Computed values

MACE-MPA-0 (machine-learned potential) gives Ag2 Al4 Co1 Ni1 [Pmmm] a shear modulus (Hill average) of 43.26 GPa, a Young's modulus (Hill average) of 116.3 GPa, a highest zone-centre vibration of the computed cell of 327.0 cm⁻¹, a Poisson's ratio (Hill average) of 0.344, a longitudinal speed of sound in a polycrystal of 5.260 km/s and a transverse speed of sound in a polycrystal of 2.567 km/s. PET-MAD-S 1.6 (machine-learned potential) predicts that Ag1 Au4 Sr1 [P-6m2] has a shear modulus (Hill average) of 26.77 GPa, a Young's modulus (Hill average) of 73.08 GPa, an elastic constant C11 of 117.8 GPa, an elastic constant C12 of 65.95 GPa, an elastic constant C13 of 75.41 GPa and an elastic constant C33 of 155.9 GPa. SevenNet-0 (machine-learned potential) gives WPtRhCo [Pma2] (2 + 2 superlattice) a shear modulus (Hill average) of 57.00 GPa, a Young's modulus (Hill average) of 159.3 GPa, a Poisson's ratio (Hill average) of 0.398, a longitudinal speed of sound in a polycrystal of 4.585 km/s, a transverse speed of sound in a polycrystal of 1.890 km/s and an elastic Debye temperature of 263.8 K. PET-OMat-S (machine-learned potential) predicts that Nb1 Ru2 Ti1 [P4/mmm] has a shear modulus (Hill average) of 67.22 GPa, a Young's modulus (Hill average) of 182.6 GPa, an elastic constant C11 of 306.3 GPa, an elastic constant C12 of 158.4 GPa, an elastic constant C13 of 178.5 GPa and an elastic constant C33 of 290.3 GPa. SevenNet-l3i5 (machine-learned potential) gives ScHfRuCo [P4mm] a shear modulus (Hill average) of 26.21 GPa, a Young's modulus (Hill average) of 74.42 GPa, an elastic constant C11 of 237.3 GPa, an elastic constant C12 of 129.3 GPa, an elastic constant C13 of 114.6 GPa and an elastic constant C33 of 208.2 GPa. PET-OMat-S (machine-learned potential) gives Pt5Pb [Cmmm] a shear modulus (Hill average) of 20.14 GPa, a Young's modulus (Hill average) of 58.28 GPa, a highest zone-centre vibration of the computed cell of 155.0 cm⁻¹, a Poisson's ratio (Hill average) of 0.447, a longitudinal speed of sound in a polycrystal of 3.299 km/s and a transverse speed of sound in a polycrystal of 1.020 km/s. PET-MAD-S 1.6 (machine-learned potential) gives Bi1 Ca1 Pt2 Sb1 [P2<sub>1</sub>/m] a shear modulus (Hill average) of 14.01 GPa, a Young's modulus (Hill average) of 39.76 GPa, a highest zone-centre vibration of the computed cell of 196.4 cm⁻¹, a Poisson's ratio (Hill average) of 0.419, a longitudinal speed of sound in a polycrystal of 3.075 km/s and a transverse speed of sound in a polycrystal of 1.148 km/s. EAM (force field) gives Fe2CoPdNi4 [P4/mmm] (1 + 1 superlattice) a shear modulus (Hill average) of 57.26 GPa, a Young's modulus (Hill average) of 152.6 GPa, an elastic constant C11 of 253.1 GPa, an elastic constant C12 of 70.55 GPa, an elastic constant C13 of 134.2 GPa and an elastic constant C33 of 180.9 GPa. PET-OMat-S (machine-learned potential) gives Co1 Fe1 Mo1 Pt1 [P4/nmm] (periodic 1/1 multilayer) a shear modulus (Hill average) of 89.66 GPa, a Young's modulus (Hill average) of 232.5 GPa, a Poisson's ratio (Hill average) of 0.297, a longitudinal speed of sound in a polycrystal of 4.975 km/s, a transverse speed of sound in a polycrystal of 2.675 km/s and an elastic Debye temperature of 373.9 K. PET-OMat-S (machine-learned potential) gives Fe3 Mn1 Ni1 Pd1 [Pm] a shear modulus (Hill average) of 77.93 GPa, a Young's modulus (Hill average) of 196.6 GPa, a Poisson's ratio (Hill average) of 0.261, a longitudinal speed of sound in a polycrystal of 5.213 km/s, a transverse speed of sound in a polycrystal of 2.964 km/s and an elastic Debye temperature of 427.4 K. DFT (r2SCAN) gives Bi1 In1 Te2 [R-3m] a shear modulus (Hill average) of 22.39 GPa, a Young's modulus (Hill average) of 54.67 GPa, an elastic constant C11 of 67.36 GPa, an elastic constant C12 of 15.66 GPa, an elastic constant C13 of 22.58 GPa and an elastic constant C33 of 41.85 GPa. MACE-MPA-0 (machine-learned potential) gives SnGeSTe [R3m] a shear modulus (Hill average) of 14.55 GPa, a Young's modulus (Hill average) of 38.31 GPa, an elastic constant C11 of 66.63 GPa, an elastic constant C12 of 24.27 GPa, an elastic constant C13 of 25.74 GPa and an elastic constant C33 of 38.88 GPa. SevenNet-0 (machine-learned potential) predicts that K2ScInO4 [P-3m1] (1 + 1 superlattice) has a shear modulus (Hill average) of 47.10 GPa, a Young's modulus (Hill average) of 120.6 GPa, a highest zone-centre vibration of the computed cell of 538.4 cm⁻¹, a Poisson's ratio (Hill average) of 0.280, a longitudinal speed of sound in a polycrystal of 5.986 km/s and a transverse speed of sound in a polycrystal of 3.309 km/s. PET-OMat-S+D3(BJ) (machine-learned potential) predicts that Br2 Cl2 Li1 Tl1 [P2<sub>1</sub>/m] (periodic 2/2 multilayer) has a shear modulus (Hill average) of 8.97 GPa, a Young's modulus (Hill average) of 23.08 GPa and a Poisson's ratio (Hill average) of 0.286. PET-OMat-S (machine-learned potential) predicts that Pt5 Sn1 [Cmmm] has a shear modulus (Hill average) of 36.31 GPa, a Young's modulus (Hill average) of 102.9 GPa, a Poisson's ratio (Hill average) of 0.417, a longitudinal speed of sound in a polycrystal of 3.710 km/s, a transverse speed of sound in a polycrystal of 1.399 km/s and an elastic Debye temperature of 186.3 K. SevenNet-l3i5 (machine-learned potential) predicts that Ce1 Pt4 [I4/mmm] has a shear modulus (Hill average) of 29.07 GPa, a Young's modulus (Hill average) of 82.46 GPa, an elastic constant C11 of 211.2 GPa, an elastic constant C12 of 161.2 GPa, an elastic constant C13 of 141.2 GPa and an elastic constant C33 of 208.7 GPa. EAM (force field) gives Fe1 Mo1 Pt2 [P4/mmm] a shear modulus (Hill average) of 48.67 GPa, a Young's modulus (Hill average) of 135.1 GPa, an elastic constant C11 of 317.0 GPa, an elastic constant C12 of 127.9 GPa, an elastic constant C13 of 182.5 GPa and an elastic constant C33 of 209.3 GPa. SevenNet-l3i5 (machine-learned potential) predicts that Ba1 Ca1 Cu1 Li1 O4 [Pmmm] (periodic 1/1 multilayer) has a shear modulus (Hill average) of 35.40 GPa, a Young's modulus (Hill average) of 92.76 GPa, a highest zone-centre vibration of the computed cell of 555.8 cm⁻¹, a Poisson's ratio (Hill average) of 0.310, a longitudinal speed of sound in a polycrystal of 5.237 km/s and a transverse speed of sound in a polycrystal of 2.747 km/s. PET-OMat-S (machine-learned potential) predicts that Fe1 Nb1 Ni2 [P4/mmm] has a shear modulus (Hill average) of 96.65 GPa, a Young's modulus (Hill average) of 242.8 GPa, an elastic constant C11 of 229.5 GPa, an elastic constant C12 of 112.0 GPa, an elastic constant C13 of 132.0 GPa and an elastic constant C33 of 302.4 GPa. PET-OMat-S (machine-learned potential) predicts that Cr2 Ga1 [I4/mmm] has a shear modulus (Hill average) of 86.38 GPa, a Young's modulus (Hill average) of 212.6 GPa, an elastic constant C11 of 230.5 GPa, an elastic constant C12 of 88.49 GPa, an elastic constant C13 of 87.33 GPa and an elastic constant C33 of 198.1 GPa. SevenNet-0 (machine-learned potential) predicts that Al1 Ga1 O2 Ti4 [P-6m2] (periodic 1/1 multilayer) has a shear modulus (Hill average) of 46.54 GPa, a Young's modulus (Hill average) of 125.3 GPa, a highest zone-centre vibration of the computed cell of 356.0 cm⁻¹, a Poisson's ratio (Hill average) of 0.346, a longitudinal speed of sound in a polycrystal of 6.234 km/s and a transverse speed of sound in a polycrystal of 3.021 km/s. DFT-PBEsol gives TiNbIr2SiGe [P3m1] (1 + 1 superlattice) a shear modulus (Hill average) of 100.9 GPa, a Young's modulus (Hill average) of 264.9 GPa, a highest zone-centre vibration of the computed cell of 350.4 cm⁻¹, a Poisson's ratio (Hill average) of 0.312, a longitudinal speed of sound in a polycrystal of 5.594 km/s and a transverse speed of sound in a polycrystal of 2.923 km/s. PET-MAD-S 1.6 (machine-learned potential) gives As1 Cd1 P1 Pb1 [I2<sub>1</sub>2<sub>1</sub>2<sub>1</sub>] (periodic 1/1 multilayer) a shear modulus (Hill average) of 21.06 GPa, a Young's modulus (Hill average) of 55.74 GPa, a highest zone-centre vibration of the computed cell of 280.3 cm⁻¹, a Poisson's ratio (Hill average) of 0.323, a longitudinal speed of sound in a polycrystal of 3.599 km/s and a transverse speed of sound in a polycrystal of 1.839 km/s. PET-OMat-S (machine-learned potential) predicts that RuWCo2 [Pmm2] (1 + 1 superlattice) has a shear modulus (Hill average) of 121.4 GPa, a Young's modulus (Hill average) of 315.2 GPa, a highest zone-centre vibration of the computed cell of 255.3 cm⁻¹, a Poisson's ratio (Hill average) of 0.298, a longitudinal speed of sound in a polycrystal of 5.632 km/s and a transverse speed of sound in a polycrystal of 3.021 km/s.